First-principles data

WMoO₆ (Pm), 2D sheet, 2 layers / DFT (r2SCAN) / harmonic average of the effective mass of holes over crystal directions 1.194 mₑ